We ran r2SCAN+rVV10 on the reaction Hf(NMe2)4 → C8H23HfN4* + H* (by C-H scission; Hf(NMe2)4 = tetrakis(dimethylamido)hafnium) at a full inhibitor layer of trichloro(propyl)silane (bound by Si(nPr)Cl3 → SiC3H7* + 3 Cl*; 1.3 per nm²), less one molecule per cell, on bare W(110) (1.48 nm² cell) (remark: the inhibitors move aside, over an unknown barrier) and found that its reacting C-H distance at the transition state is 1.48 Å, its reacting H-W distance at the transition state is 1.81 Å and its reacting C-W distance at the transition state is 2.44 Å.
When the reaction Hf(NMe2)4 → C8H23HfN4* + H* (by C-H scission; Hf(NMe2)4 = tetrakis(dimethylamido)hafnium) at a full inhibitor layer of aniline (bound by aniline → C6H6N* + ½ H2; 1.9 per nm²), less one molecule per cell, on pristine Ru(0001) (1.57 nm² cell) is calculated with r2SCAN+rVV10, the reacting C-H distance at the transition state is 1.48 Å, the reacting H-Ru distance at the transition state is 1.64 Å and the reacting C-Ru distance at the transition state is 2.29 Å.